Computed values

compound  space group  case  functional  remark  result
CH<sub>3</sub>C(CH<sub>2</sub>)NCCH(ads) on CoSi(100) with Co/Si termination  -  -  rev-vdW-DF2  -  q<sub>Bader</sub>(ads) -0.92 e; work function change upon adsorption at one adsorbate per 1.17 nm² -0.41 eV; harmonic ν<sub>max</sub> of the adsorbate 3095 cm^-1
N<sub>2</sub>O* on CH<sub>2</sub>CHCH<sub>2</sub>-precovered Ir(111), 2.9 CH<sub>2</sub>CHCH<sub>2</sub> nm⁻²  -  in-plane cell area 1.03 nm²  r2SCAN+rVV10//rev-vdW-DF2  the same calculation in rev-vdW-DF2 missed its lab check on clean surfaces  adsorption energy (negative values indicate binding) -1.11 eV; adsorption energy difference from the bare surface (positive if weaker) -0.37 eV
amorphous indium gallium zinc oxide with an atomic ratio of In:Ga:Zn = 4:2:3  -  In atom (bonded to 5 O; to 6 O without the defect; 2.38 Å from the defect) at an O vacancy holding two H (charge +2; as one H on metal and a hydroxyl; the missing O was bonded to 2 In and 2 Ga; nearest metals Ga at 1.8 Å, Ga at 2.2 Å, In at 2.4 Å, In at 2.5 Å and Zn at 3.5 Å)  DFT (r2SCAN)  such values missed their lab check, which had only other elements; a learned potential made the glass  ¹¹⁵In quadrupolar coupling constant C_Q 283 MHz; quadrupolar asymmetry 0.76
a-SiO<sub>2</sub> (4.1 OH/nm²)  -  reaction O-H* + MoOCl4 → O-MoOCl3* + HCl at a full inhibitor layer of ethanol (bound by EtOH + OH* → C2H5O* + H2O; 3.4 per nm²), less one molecule per cell,, A = 1.45 nm² per cell  ωB97M-V//r2SCAN+rVV10  not checked against measurements; an unconfirmed saddle; one patch of a glass that a learned potential made; the slab has a lower form  ΔE<sub>TS</sub> (vs. separated reactants) -0.04 eV; activation barrier relative to the adsorbed state 1.02 eV; E<sub>TS</sub>(inhibited) − E<sub>TS</sub>(uninhibited), each at its best site 0.30 eV
amorphous indium gallium zinc oxide with an atomic ratio of In:Ga:Zn = 1:3:6  -  Ga atom (bonded to 4 O at 1.79 to 1.93 Å), sample 2, generated by quenching, no defect introduced  HSE06 on r2SCAN geometries  such values missed their lab check; a learned potential made the glass; the sign means little, as η is near 1  ⁷¹Ga C_Q 26.7 MHz
amorphous In-Ga-Zn oxide (In:Ga:Zn = 5:1:3)  -  O atom (bonded to 2 In and 1 Ga; 3.61 Å from the defect) at an O vacancy holding one H (charge -1; as H on metal; the missing O was bonded to 1 Ga and 2 Zn; nearest metals Zn at 2.0 Å, Zn at 2.0 Å, Ga at 2.1 Å, In at 2.6 Å and Ga at 3.3 Å)  LAK on r2SCAN geometries  such values missed their lab check; a learned potential made the glass; metals trap two of the electrons, and in HSE06 such forms are almost never as stable as charge +1  ¹⁷O quadrupole coupling constant (C_Q) 3.73 MHz
aluminum nitride  #186  extrinsic-type stacking fault on the (0001) plane, periodic images 52 Å apart  HSE06 on r2SCAN geometries  -  theoretical band gap reduction 0.867 eV; VBM shift relative to the perfect crystal 0.114 eV; conduction band minimum relative to that of the pristine bulk -0.753 eV; theoretical bandgap of the fault-free crystal 5.596 eV
the gas-phase insertion Si(CH3)4 + SiH2 → CH3SiH2Si(CH3)2CH3  -  -  PBE0-D3(BJ)//ωB97X-D3(BJ)  -  enthalpy of reaction at 298 K -236.1 kJ mol⁻¹
an isolated pair of neutral Pd and Pt atoms  -  lowest electronic state found, relative to the separate atoms  scalar-relativistic MP2  not checked against measurements  V(r = 0.4 Å) 8028.6 eV; V(r = 1 Å) 265.3 eV
amorphous Al2O3 with 7.2 OH per nm²  -  CF3COOH adsorbed, 1.11 nm² cell  r2SCAN+rVV10  one patch of a glass that a learned potential made; the slab has a lower form  adsorption-induced change in cell dipole moment, positive with the positive end outward 0.06 e Å; ZPE correction to the adsorption energy -0.01 eV; adsorption entropy ΔS<sub>ads</sub> at 250 °C and 1 bar, harmonic approximation -195 J/(mol K)
a-InGaZnO<sub>4</sub> (low density, 5.53 g/cc)  -  no defects  DFT (r2SCAN)  such values missed their lab check; a learned potential made the glass  mean size of the quadrupole coupling C_Q of ⁶⁷Zn (highest of 8 quenched samples) 26.8 MHz; scatter (1σ) of the mean size of the quadrupole coupling C_Q of ⁶⁷Zn (over 8 quenched samples) 1.8 MHz; mean size of the quadrupole coupling C_Q of ⁷¹Ga (mean over 8 quenched samples) 16.3 MHz; mean size of the quadrupole coupling C_Q of ⁷¹Ga (lowest of 8 quenched samples) 14.5 MHz; mean size of the quadrupole coupling C_Q of ⁷¹Ga (highest of 8 quenched samples) 17.5 MHz; scatter (1σ) of the mean size of the quadrupole coupling C_Q of ⁷¹Ga (over 8 quenched samples) 1.0 MHz
gas-phase reaction WF6 + cyclo[OSiH2OSiH2] → W(OSiH2OSiH2F)F5  -  second reactant: a molecular model of a siloxane ring of two Si; surface modeled: silica  CCSD(T)//ωB97X-D3(BJ)  not checked against measurements  enthalpy of reaction at 298 K -186.6 kJ mol⁻¹
CoSi2  Fm-3m  Rh on Co's site  RPBE  not checked against measurements  formation energy above that of the most favorable Rh site, at the Co-rich extreme where the formation energy of a native defect falls to zero 0.00 eV; formation energy above that of the most favorable Rh site, at the Si-rich extreme where the formation energy of a native defect falls to zero 0.00 eV; defect formation energy relative to the lowest-energy Rh site, with chemical potentials halfway between their extremes 0.00 eV
wurtzite GaN  P63mc  Ga on N's site, charge -1, spin 1/2, about Cs symmetry, nucleus: Ga with 4 Ga at 2.20 to 2.26 Å, part of the defect and with the most spin  hybrid DFT (HSE06)  the isotropic part lacks core polarization  Fermi contact term for ⁶⁹Ga -70.8 MHz; ⁶⁹Ga anisotropic hyperfine parameter b (A∥ = a + 2b) 137 MHz
Zn-Si co-doped wurtzite AlN with 16.7% Zn and 16.7% Si on the cation sites  -  (0001) film, -2% epitaxial strain, one Al<sub>32</sub>Zn<sub>8</sub>Si<sub>8</sub>N<sub>48</sub> SQS supercell  r2SCAN+rVV10  not checked against measurements  cell parameter a 3.036 Å; cell parameter c 5.052 Å
gas-phase WO<sub>2</sub>Cl<sub>2</sub> fragmenting into WO<sub>2</sub>Cl and atomic chlorine  -  -  CCSD(T)//ωB97X-D3(BJ)  not checked against measurements; some of this molecule's thresholds have a large triples correction  BDE at 0 K 4.57 eV
ruthenium  #194  fully relaxed (11-22)[11-2-3] shear deformation  DFT-PBEsol  -  shear stress based on instantaneous area at a shear strain γ of 1.4% 3.14 GPa; shear stress based on instantaneous area at a shear strain γ of 3.5% 7.78 GPa; shear stress based on instantaneous area at a shear strain γ of 7% 14.9 GPa; shear stress based on instantaneous area at a shear strain γ of 10.5% 20.5 GPa; shear stress based on instantaneous area at a shear strain γ of 14% 24.0 GPa; shear stress based on instantaneous area at a shear strain γ of 15.8% 24.8 GPa
hydroxylated m-ZrO<sub>2</sub>(-111) termination (per nm²: 2.3 terminal OH, 2.3 μ-OH, 2.3 H<sub>2</sub>O)  -  surface Zr atom (bonded to 6 O; 2.1 Å below the surface's top heavy atom; one of 3 alike)  r2SCAN ΔSCF on r2SCAN+rVV10 geometries  its lab check passed, but had no case like this; less sure for a transition metal in a compound  ΔE<sub>B</sub>(Zr 3d5/2) relative to the substrate line 0.22 eV; ΔBE_initial(Zr 3d5/2) vs. substrate peak 0.10 eV; Zr 3d5/2 XPS shift due to final-state effects, measured from the substrate's own peak 0.12 eV
adsorbed layer of C<sub>2</sub>H<sub>5</sub> on Al-terminated RuAl(100)  -  in-plane cell area 1.07 nm²  optB88-vdW//rev-vdW-DF2  not checked against measurements  mean reaction energy per adsorbate for forming the adlayer from CH<sub>4</sub>(g) and H<sub>2</sub>(g), at 0.9 nm⁻² 0.67 eV; mean reaction energy per adsorbate for forming the adlayer from CH<sub>4</sub>(g) and H<sub>2</sub>(g), at 2.8 nm⁻² 0.66 eV; mean reaction energy per adsorbate for forming the adlayer from CH<sub>4</sub>(g) and H<sub>2</sub>(g), at 3.7 nm⁻² 0.65 eV; mean reaction energy per adsorbate for forming the adlayer from CH<sub>4</sub>(g) and H<sub>2</sub>(g), at 4.7 nm⁻² 0.69 eV; mean reaction energy per adsorbate for forming the adlayer from CH<sub>4</sub>(g) and H<sub>2</sub>(g), at 5.6 nm⁻² 0.75 eV; mean reaction energy per adsorbate for forming the adlayer from CH<sub>4</sub>(g) and H<sub>2</sub>(g), at 6.5 nm⁻² 0.91 eV
P42/nmc ZrO<sub>2</sub> with 12.5 cation% Si layered plane by plane into adjacent cation planes normal to the polar phase's c-axis  -  unstrained Zr<sub>28</sub>Si<sub>4</sub>O<sub>64</sub> supercell  DFT (LDA)  the same calculation in r2SCAN+rVV10 missed its lab check  ⟨ε^S⟩, static relative permittivity 30.0; lowest eigenvalue of the clamped static dielectric tensor 21.6; intermediate principal clamped static permittivity ε^S 33.7; largest principal low-frequency dielectric constant, clamped (fixed strain) 34.6
surface-bound CH<sub>2</sub>CHCH<sub>2</sub> on the Ni-terminated (100) plane of delta-phase Ni<sub>2</sub>Si (unit-cell axes b < a < c)  -  in-plane cell area 1.05 nm²  RPBE//rev-vdW-DF2  not checked against measurements  mean reaction energy per adsorbate for forming the adlayer from CH<sub>4</sub>(g) and H<sub>2</sub>(g), at 1.0 nm⁻² 2.94 eV; mean reaction energy per adsorbate for forming the adlayer from CH<sub>4</sub>(g) and H<sub>2</sub>(g), at 1.9 nm⁻² 2.99 eV; mean reaction energy per adsorbate for forming the adlayer from CH<sub>4</sub>(g) and H<sub>2</sub>(g), at 2.9 nm⁻² 3.09 eV; mean reaction energy per adsorbate for forming the adlayer from CH<sub>4</sub>(g) and H<sub>2</sub>(g), at 3.8 nm⁻² 3.31 eV; mean reaction energy per adsorbate for forming the adlayer from CH<sub>4</sub>(g) and H<sub>2</sub>(g), at 4.8 nm⁻² 3.71 eV; mean reaction energy per adsorbate for forming the adlayer from CH<sub>4</sub>(g) and H<sub>2</sub>(g), at 5.7 nm⁻² 4.07 eV
intermetallic LuGa<sub>3</sub>  #221  -  PBEsol + Boltzmann transport with electron-phonon scattering  the same calculation in r2SCAN missed its lab check on Hall coefficients for a constant mean free path  ordinary Hall coefficient for ω<sub>cτ</sub> ≪ 1 at 295 K (R<sub>H</sub> < 0 for electrons) -2.19 ×10⁻¹⁰ m³/C; μ<sub>Hall</sub> (T = 295 K, e-ph scattering only) 19 cm² V⁻¹ s⁻¹
surface reaction Mo(NH<sub>2</sub>)Cl(ads) → Mo(NH<sub>2</sub>)(ads) + Cl(ads) on the Mo/N-terminated (001) plane of β-Mo<sub>2</sub>N  -  -  harmonic transition-state theory on rev-vdW-DF2  this method missed its lab check on barriers  log10 of the backward rate constant in site⁻¹ s⁻¹ at 300 °C and unit coverages 12.0
LiHg3  P63/mmc  r2SCAN structure  LAK + Boltzmann transport with a constant mean free path  the same calculation in r2SCAN missed its lab check  ordinary R<sub>H</sub> at 295 K (H ∥ a, low-field limit, negative if electron-like) -1.62 ×10⁻¹⁰ m³/C; normal Hall coefficient at 295 K in a weak magnetic field parallel to c (negative for n-type conduction) -2.07 ×10⁻¹⁰ m³/C; ordinary ⟨R<sub>H</sub>⟩ (295 K, B → 0, orientation average) -1.77 ×10⁻¹⁰ m³/C